{"formula": "Al3GaS6", "sg": "R3, no. 146", "xc": "DFT-PBEsol", "average electron effective mass [mₑ]": 0.72}
{"formula": "TiSiC2", "sg": "P63mc, no. 186", "xc": "WC", "average electron effective mass [mₑ]": 0.37}
{"formula": "W3MoSe6Te2", "sg": "Pm, no. 6", "case": "(001) plane strained biaxially by -2.4%", "xc": "PBE+D3(BJ)", "remark": "doubtful", "average electron effective mass [mₑ]": 0.40}
{"formula": "tetragonal ZrO2", "case": "(100) plane strained biaxially by -3%", "xc": "DFT-PBE", "average electron effective mass [mₑ]": 0.77}